Simulation summary

Crystal & Case & Functional & Remark & Adsorption energy before reaction (negative if bound) [eV] & E$_{rxn}$ (separated products vs. separated reactants) [eV] & Reaction energy from separated reactants to separated products, best site found [eV] & Energy of reaction from isolated reactants to adsorbed products, before any product desorbs [eV] \\
\hline
amorphous Ta2O5 with 4.7 OH per nm² & reaction O-H* + AlEt3 → O-AlEt2* + C2H6 (first ligand exchange), 1.27 nm² cell & HSE06-D3(BJ)//r2SCAN+rVV10 & not checked against measurements; one patch of a glass that a learned potential made & -2.18 & -3.39 & -3.67 & -2.79 \\